PBEsol gives Sc4CdPb (P-6m2) (uniaxial strain ∥ [1-100]: +1%) an average strain perpendicular to the loading direction of -0.327 %.
PBE+D3(BJ) gives HfSTe (P3m1) (uniaxial strain ∥ [11-20]: -2%) an average strain perpendicular to the loading direction of 0.374 %.
PBE predicts that NaAuTe (P63/mmc) (+1% uniaxial strain along [0001]) has an average strain perpendicular to the loading direction of -0.058 %.
PBE gives Ge5Sn3 (P3m1) (uniaxial strain ∥ [0001]: -3.6%) an average strain perpendicular to the loading direction of 0.660 %.
PBE predicts that GaAlN2 (P3m1) (uniaxial strain ∥ [1-100]: -1%) has an average strain perpendicular to the loading direction of 0.237 %.
PBE gives LaYAl2O6 (R32) (uniaxial strain ∥ [0001]: -1.6%) an average strain perpendicular to the loading direction of 0.288 %.
PBEsol predicts that HfCrFe2 (P4/mmm) (uniaxial strain ∥ [001]: -2.4%) has an average strain perpendicular to the loading direction of 0.823 %.
PBE gives Al2AsSb (R3m) (uniaxial strain ∥ [11-20]: +2%) an average strain perpendicular to the loading direction of -0.482 %.
PBEsol gives MgZn3S3Te (P3m1) (uniaxial strain ∥ [11-20]: +1.5%) an average strain perpendicular to the loading direction of -0.459 %.
PBE gives γ-KNO3 (uniaxial strain ∥ [1-100]: +1%) an average strain perpendicular to the loading direction of -0.377 %.
PBEsol predicts that LiZnPO4 (I-4) (uniaxial strain ∥ [001]: +1%) has an average strain perpendicular to the loading direction of -0.438 %.
PBEsol gives Mo3CrN4 (P-3m1) (-0.8% uniaxial strain along [1-100]) an average strain perpendicular to the loading direction of 0.197 %.
PBEsol predicts that Co3Ge2 (P-6m2) (uniaxial strain ∥ [0001]: -0.75%) has an average strain perpendicular to the loading direction of 0.162 %.
PBE predicts that WCrN (P4/nmm) (uniaxial strain ∥ [110]: +1%) has an average strain perpendicular to the loading direction of -0.244 %.
PBE predicts that Ti6NbN7 (R-3m) (-1.5% uniaxial strain along [0001]) has an average strain perpendicular to the loading direction of 0.432 %.
PBEsol predicts that LaFeSi (P4/nmm) (uniaxial strain ∥ [110]: -1%) has an average strain perpendicular to the loading direction of 0.273 %.
PBE+D3(BJ) predicts that W4S7Te (P3m1) (-3% uniaxial strain along [11-20]) has an average strain perpendicular to the loading direction of 0.467 %.
PBE+D3(BJ) gives SnSeTe (P3m1) (uniaxial strain ∥ [1-100]: -2.25%) an average strain perpendicular to the loading direction of 0.891 %.
PBEsol gives CdZn4S5 (R3m) (uniaxial strain ∥ [0001]: +1%) an average strain perpendicular to the loading direction of -0.270 %.
PBEsol predicts that Co2HfSi2 (I4/mmm) (uniaxial strain ∥ [001]: +0.8%) has an average strain perpendicular to the loading direction of -0.231 %.
PBE+D3(BJ) gives GeSSe (P3m1) (+2% uniaxial strain along [11-20]) an average strain perpendicular to the loading direction of -0.700 %.
PBEsol gives GaAl2PAs2 (P3m1) (uniaxial strain ∥ [0001]: -1%) an average strain perpendicular to the loading direction of 0.210 %.
PBE predicts that ScGaZnO4 (R3m) (uniaxial strain ∥ [11-20]: -1.5%) has an average strain perpendicular to the loading direction of 0.492 %.
r2SCAN gives Zr4MoC5 (R-3m) (+2.4% uniaxial strain along [0001]) an average strain perpendicular to the loading direction of -0.539 %.
PBE predicts that Fe2O3 (R-3c) (uniaxial strain ∥ [11-20]: -1%) has an average strain perpendicular to the loading direction of 0.445 %.
r2SCAN gives ZrSi3O8 (P3) (uniaxial strain ∥ [0001]: +0.8%) an average strain perpendicular to the loading direction of -0.192 %.
PBEsol predicts that SrFeCO2 (P4/mmm) (uniaxial strain ∥ [001]: -4.5%) has an average strain perpendicular to the loading direction of 0.804 %.
PBEsol gives Mn4Te3Se (R-3m) (uniaxial strain ∥ [0001]: +1.5%) an average strain perpendicular to the loading direction of -0.483 %.
PBE+D3(BJ) predicts that In3GaTe2Se2 (P3m1) (uniaxial strain ∥ [11-20]: -0.8%) has an average strain perpendicular to the loading direction of 0.192 %.
PBEsol predicts that rutile-type NiF2 (uniaxial strain ∥ [110]: +1.6%) has an average strain perpendicular to the loading direction of -0.332 %.
PBE predicts that hexagonal BaTiO3 (uniaxial strain ∥ [0001]: -1%) has an average strain perpendicular to the loading direction of 0.228 %.
PBEsol gives PbSn2Se3 (P-3m1) (uniaxial strain ∥ [0001]: -4.5%) an average strain perpendicular to the loading direction of 1.664 %.